{"compound": "the aqueous cleavage of the Si-O bond of Si(OH)3-OSi(NH2)3 (a cluster model of silicon oxynitride) by HF2⁻", "system": "3 further explicit waters, etchant at 1 mol/L, associative path", "method": "ωB97M-V/SMD//B3LYP-D4", "remark": "this method missed its lab check", "ΔE‡_elec(gas) contribution to ΔG‡ (25 °C) [kJ/mol]": 58.4, "continuum solvation contribution to the Gibbs energy of activation at 25 °C [kJ/mol]": -18.5, "zero-point correction to the Gibbs free energy barrier at 25 °C [kJ/mol]": -0.5, "thermal enthalpy contribution to ΔG‡ at 25 °C [kJ/mol]": -1.4, "entropic barrier −TΔS‡ at 25 °C [kJ/mol]": 3.8}
{"compound": "the reaction cyclo[C(CH3)N(CH3)SiH2N(CH3)]* → cyclo[C(CH3)N(CH3)SiHN(CH3)]* + H* on Ni/Si-terminated NiSi(010) (axes b < a < c)", "method": "rev-vdW-DF2", "transition-state Si–H bond length for the bond being broken [Å]": 2.51, "ν_imag of the transition state (magnitude, slab frozen) [cm⁻¹]": 241, "net adsorbate charge at the transition state from Bader analysis [e]": -1.01, "ΔE_ZPE‡ for the forward reaction [eV]": -0.07}
{"compound": "hydroxylated (101) face of α-cristobalite SiO2 with 4.9 OH nm⁻² present as single silanols", "system": "band of the symmetric Si-C stretch of CH3 bonded to Si (one mode per cell) at the reacting site after the step O-H* + SiMe3(NMe2) → O-SiMe3* + HNMe2, simulation cell of 1.6 nm²", "method": "DFT (PBEsol)", "remark": "the product may have lower forms", "mean bond distance of the stretching bonds [Å]": 1.867}
{"compound": "cubic Cu2O", "space_group": "Pn-3m, no. 224", "system": "O-site Cl (ClO), net magnetization 1 μB (q = 0), 0 μB (q = -1), metastable geometry for q = 0", "method": "HISS", "remark": "it has rearranged away from the named sites; one charge is never the lowest (negative U); this method missed its lab check", "E(0/-1) - E_VBM [eV]": 0.94, "E_CBM - E(0/-1) [eV]": 1.92}
{"compound": "4H-SiC(0001), with one OH on each top Si atom", "system": "band of the Si-C stretch of CH3 bonded to Si (mixed with the rock of CH3 bonded to Si; 2 modes per cell) at the reacting site after the step O-H* + SiMe3(NMe2) → O-SiMe3* + HNMe2, 1.0 nm² cell", "method": "r²SCAN+rVV10", "remark": "an idealized termination; the product may have lower forms", "share of the assigned vibration in the band [%]": 56}
{"compound": "aqueous [Pd(C2H3O2)2(H2O)2]", "system": "square planar, singlet, ligand bound by 2 carboxyl O; ligand, in any protonation state: acetate", "method": "ωB97M-V/SMD//B3LYP-D4 with no outer waters", "E_HOMO [eV]": -10.135, "lowest unoccupied molecular orbital (LUMO) energy (state may be diffuse) [eV]": -0.219, "solvation free energy (continuum model) [kJ/mol]": -60.0, "μ [D]": 0.27}
{"compound": "P diffusion into the Pd(111) surface", "system": "1.7 × 10¹⁴ P atoms/cm², migration from the most favorable site no deeper than 2.15 Å to the most favorable one 2.15–4.3 Å deep", "method": "RPBE + harmonic transition-state theory on rescaled rev-vdW-DF2 geometries and vibrations", "remark": "not checked against measurements", "base-10 logarithm of the rate constant in s⁻¹ at 200 °C": -17.9, "base-10 logarithm of the rate constant in s⁻¹ at 300 °C": -12.5, "base-10 logarithm of the rate constant in s⁻¹ at 400 °C": -8.8}
{"compound": "ZnO", "system": "Zn-site Ni (NiZn), charge 0, spin 1, about Cs symmetry, nucleus: Ni with 4 O at 1.96 to 1.99 Å, part of the defect and with the most spin", "method": "PBEsol on HSE06 geometries", "Voronoi spin population of the atom [electrons]": 1.675}
{"compound": "cubic GaSb", "space_group": "F-43m, no. 216", "system": "stretched equally in all directions within (111), thickness unconstrained", "method": "DFT (r2SCAN)", "initial slope of the equibiaxial stress–strain curve [GPa]": 124}
{"compound": "zinc-blende GaP", "space_group": "F-43m", "system": "Rh on Ga's site, net spin 1 μB at charge +1 and 0 μB at charge 0", "method": "DD-r²SCAN", "remark": "the spin is unsure", "E(+1/0) - E_VBM [eV]": 0.59, "E_CBM - E(+1/0) [eV]": 1.76}
{"compound": "a-InGaZnO (In:Ga:Zn = 2:1:3)", "system": "O atom (bonded to 1 In, 1 Ga and 1 Zn; 3.45 Å from the defect) at an O vacancy holding one H (charge -1; as H on metal; the missing O was bonded to 2 In, 1 Ga and 1 Zn; nearest metals In at 1.8 Å, In at 2.2 Å, Ga at 2.4 Å, Zn at 2.8 Å and Zn at 3.4 Å)", "method": "DFT (r2SCAN)", "remark": "not checked against measurements; a learned potential made the glass; it may ionize in a larger cell; metals trap two of the electrons, and in HSE06 such forms are almost never as stable as charge +1; includes a lasting rearrangement of the glass; without the cell's charged background, about 0.2 eV higher per unit of positive charge; with the core hole its sign may differ", "initial-state contribution to the O 1s binding energy shift from the average over O atoms in the defect-free film [eV]": -0.14, "initial-state contribution to the O 1s binding energy shift, referenced to the same atom with no defect present [eV]": 0.07}
{"compound": "Zr2Al2O7 in the amorphous state", "system": "one Ne atom, at one cell's bottleneck, in a ring of 3 Al, 2 Zr and 5 O atoms, centred 1.2 Å from the nearest atom of the undisturbed glass, closest contact Ne to O 2.11 Å, at the transition state", "method": "r²SCAN+rVV10", "remark": "a learned potential made the glass; bonds of the glass change; counted from a lower form of the glass", "highest harmonic frequency from the guest-only partial Hessian [cm⁻¹]": 480, "2nd highest harmonic vibrational wavenumber of the guest in the rigid glass [cm⁻¹]": 300}
{"compound": "pristine β-Ga2O3(010)", "system": "Si atom (in C6H16NSi; bonded to 2 H and N, and to 2 O of the surface) of reacted SiH3(NiPr2) (split into C6H16NSi (on Ga and O) and H (on Ga)), at a coverage of 0.73/nm²", "method": "PBEsol ΔSCF on r²SCAN+rVV10 geometries", "remark": "not checked against measurements; the surface is metastable, as it has a lower form; other products may be lower", "chemical shift of the silicon 2p3/2 binding energy relative to silicon bound to 3 H and N in SiH3(NiPr2) vapour [eV]": 1.38}
{"compound": "clean Si(001)-(2×1) surface, εxx = εyy = −1.5%", "system": "neutral Te atom on Si's site, surface supercell of 2.29 nm²", "method": "r²SCAN+rVV10", "remark": "this method missed its lab check; includes a rearrangement of the surface; may include the trapping of the dopant's carrier", "ΔE(9→top), negative when favorable [eV]": -3.55, "third-layer segregation energy under a dimer row, referenced to the ninth layer, negative if favourable [eV]": -1.01, "E_seg(9→4), site below a dimer row, negative = favourable [eV]": -1.40}
{"compound": "the gas-phase ligand exchange ReF6 + Zn(C2H5)2 → Re(C2H5)F5 + Zn(C2H5)F", "method": "PBE0-D3(BJ)//ωB97X-D3(BJ)", "remark": "not checked against measurements; strong spin-orbit coupling is left out", "298 K reaction enthalpy [kJ/mol]": -42.5}
{"compound": "bare Mo(110) surface", "system": "band of the Si-H stretch of SiH bonded to three Mo (one mode per cell) at the reacting site after the step SiH3(NiPr2) → SiH3* + NiPr2*, simulation cell of 1.1 nm²", "method": "r²SCAN+rVV10", "remark": "not checked against measurements; the product may have lower forms", "infrared band strength per cell for out-of-plane polarisation [km/mol]": 31}
{"compound": "P atom dissolved interstitially in amorphous NbN", "system": "inserted into the largest voids, then relaxed, average over sites", "method": "DFT (r2SCAN)", "remark": "a learned potential made the glass", "net Bader charge on P at the saddle point of the lowest-barrier jump [e]": -0.44, "Bader volume of P at the saddle point of the lowest-barrier hop [Å^3]": 17.5, "local magnetic moment of P at the transition state of the lowest-barrier jump [Bohr magnetons]": 0, "nearest-neighbour distance of P at the saddle point of the lowest-barrier hop [Å]": 2.15}
{"compound": "acetic acid adsorbed on bare rutile GeO2(110)", "system": "undissociated, 0.93 molecules/nm²", "method": "r²SCAN+rVV10", "remark": "at best metastable, as a reacted form is lower in r2SCAN+rVV10", "net atoms-in-molecules (Bader) charge on the adsorbate [e]": 0.10, "adsorbate-induced shift of the vacuum level [eV]": -1.10}
{"compound": "Nb2O5 in the amorphous state", "system": "reaction Nb-O + H2S → Nb-SH + H-O of one molecule with one Nb-O bond, for one representative 2.01 Å Nb–O bond, attacked Nb coordinated by 5 O, leaving O by 2 Nb, Nb–O–Nb angle 141°", "method": "rev-vdW-DF2 on r²SCAN+rVV10 geometries", "remark": "barely checked against measurements; a learned potential made the glass; other bonds change too; probably about 0.2 eV too low, to judge by coupled cluster on molecules; the search is unsure in glasses with a metal; includes the molecule's move from another atom, where it may react more easily; the attacked bond doesn't fully break", "transition-state energy above the molecule's lowest state beside the bond [eV]": 1.03}
{"compound": "InP", "system": "N interstitial (N_i), in the most stable geometry along its diffusion pathway", "method": "DFT (PBEsol)", "remark": "a rival form or path lies close; the same calculation in r2SCAN missed its lab check", "relaxation volume for q = +1, EF at the VBM [Å^3]": 14.9, "ΔV_rel (q = +1, EF = EC) [Å^3]": 27.8}
{"compound": "HfSiO4", "space_group": "I41/amd", "system": "Mn on Hf's site, charge +2, spin 5/2, about Cs symmetry, nucleus: Mn with 6 O at 1.85 to 2.07 Å, part of the defect and with the most spin", "method": "hybrid DFT (HSE06)", "Voronoi spin population of the atom [electrons]": 3.032, "atomic s spin population ρs (PAW sphere) [electrons]": 0.015, "local p-channel spin population (PAW-sphere projection) [electrons]": 0.025, "atomic d spin population ρd (PAW sphere) [electrons]": 2.990}
{"compound": "protolysis reaction Zn(C2H5)2(g) + (CH3)3CNH2(g) → Zn((CH3)3CNH)(C2H5)(g) + C2H6(g)", "method": "ωB97M-V//ωB97X-D3(BJ)", "remark": "this method missed its lab check on activation energies", "singlet TS enthalpy relative to isolated reactants (T = 298 K) [kJ/mol]": 91.0}
{"compound": "tetragonal GaAlSb2", "space_group": "P-4m2, no. 115", "system": "Al-site Ca (CaAl), atomically ordered alloy", "method": "r²SCAN+rVV10 with HSE06 band edges", "remark": "spin-orbit coupling matters here, and is left out; may be too deep; only probably shallow; this method missed its lab check", "E(0/-1) - E_VBM [eV]": 0.08, "E_CBM - E(0/-1) [eV]": 1.02}
{"compound": "CNH adsorbed on Al/Cu-terminated θ-CuAl2(101)", "method": "rev-vdW-DF2", "remark": "this method missed its lab check", "formation energy E_f with respect to gaseous CH4, NH3 and H2 [eV]": 2.15}
{"compound": "interstitial H in amorphous In-Hf-Zn oxide (In:Hf:Zn = 3:1:2)", "system": "145-atom sample no. 4", "method": "HSE06 (relaxed in HSE06)", "remark": "a learned potential made the glass; not checked against measurements; the RPA puts such levels lower in energy", "(+1/-1) transition level below the conduction band minimum (most stable site for each charge state, hydride only for charge -1) [eV]": -0.47, "EC − ε(+1/-1) with each charge state at its lowest-energy site [eV]": -0.34}
{"compound": "Ru(tmm)(CO)3 adsorbed on Ru(10-15) precovered with 2.4 tmm per nm²", "system": "1.69 nm² cell, tmm: trimethylenemethane", "method": "rev-vdW-DF2", "remark": "a ligand is bound by another atom than usual", "net QTAIM charge on the adsorbate [e]": -1.67, "adsorption-induced work function change [eV]": 0.16, "highest unscaled harmonic adsorbate frequency ω_max [cm⁻¹]": 3085}
{"compound": "bixbyite Y2O3", "system": "Ni interstitial (Ni_i)", "method": "DFT (r2SCAN)", "remark": "may be far off, from a poor partition", "Q_Bader(Ni), q = +4 [e]": 1.37, "Q_Bader(Ni), q = +3 [e]": 1.22, "Q_Bader(Ni), q = +2 [e]": 1.06, "Q_Bader(Ni), q = +1 [e]": 0.56, "Q_Bader(Ni), q = 0 [e]": 0.04, "Q_Bader(Ni), q = -1 [e]": -0.33}
{"compound": "alpha-Al2O3", "space_group": "R-3c", "system": "Li on Al's site, net spin 1 μB at charge +1 and 0 μB at charge 0", "method": "HISS", "remark": "such values missed their lab check", "vertical emission energy for radiative electron capture at charge state +1 [eV]": 6.42, "vertical optical transition energy for hole ionization at q = +1 [eV]": 3.03}
{"compound": "GeO2 on (001) germanium (model 2)", "system": "Ge atom (bonded to 1 F at 1.73 Å, 2 O at 1.75 Å and 1 Ge at 2.43 Å; bonded to the added F; 0.9 Å into the amorphous GeO2 from the interface) at a Ge dangling bond (backed by two O and one Ge) with added F (charge 0; 1.7 Å into the amorphous GeO2 from the interface) in a stack", "method": "r²SCAN ΔSCF on HSE06 geometries", "remark": "atoms' shifts narrowly missed their lab check; one small model of the interface; includes this model's interface dipole", "Ge 2p binding energy minus its mean over interior atoms of the germanium without the defect [eV]": 1.25}
{"compound": "Nb_5 cluster on a 1T-HfS2 monolayer", "system": "minimum-energy configuration found, non-reacted with the surface", "method": "DFT (PBEsol)", "remark": "the same calculation in r2SCAN+rVV10 missed its lab check; rests on an intact structure that is metastable against reacting with the surface", "energy to remove one atom from the cluster as an isolated adatom [eV]": 0.49}
{"compound": "Mo_Si substitutional defect at the coincidence-site interface of tetragonal-phase WSi2(110) and Ti-terminated TiN(111)", "system": "0.71 nm² of interface per solute atom, surface cell ratio 4:9, relative rotation 0.2°, residual TiN strain 1.2% / 0.4%", "method": "DFT (r2SCAN)", "remark": "not checked against measurements; an idealized interface, with no sites tried inside the TiN", "impurity segregation energy at the most favourable site with respect to a substitutional lattice site in bulk WSi2 (negative = exothermic) [eV]": -2.44}
{"compound": "orthorhombic PdSi", "space_group": "Pnma, no. 62", "system": "vacancy on the Si sublattice (VSi)", "method": "DFT (r2SCAN)", "remark": "not checked against measurements", "migration volume ΔVm along [010] [Å^3]": 1.5, "Vineyard attempt frequency along b [THz]": 9.2}